Simulation summary

Formula	Symmetry	Functional	D(E) averaged from about 0.2 eV below to about 0.2 eV above EF [states/eV per atom]	Average electron speed at the Fermi level [10⁵ m/s]	Energy difference ΔE with respect to the Imm2 phase [meV per atom]
SnSi2	Fm-3m	DFT (PBE)	0.608	10.64	620.0